Simulation summary

According to PET-OMat, anharmonic (SCPH), on a structure that the potential relaxed and DFT didn't, BiSn4PTe4 (space group Cm, #8) (temperature: 300) has an anharmonicity score at 300 K for classical nuclei from SCPH with an ML potential of 0.38.
According to PET-OMat, anharmonic (SCPH), on a structure that the potential relaxed and DFT didn't, MnFeO2 (space group I-42d, #122) (temperature: 300) has an anharmonicity score at 300 K for classical nuclei from SCPH with an ML potential of 0.45.